| Compound | Case | Functional | Distance from the In atom to its nearest neighbour, O (charge +1) [Å] | Displacement of the In atom from the lattice site (charge +1) [Å] | Distance from the In atom to its nearest neighbour, O (charge -1) [Å] | Displacement of the In atom from the lattice site (charge -1) [Å] |
|---|---|---|---|---|---|---|
| rhombohedral TiBaO₃ | indium atom occupying a titanium lattice site (In_Ti) | HSE06 | 2.11 | 0.17 | 2.12 | 0.18 |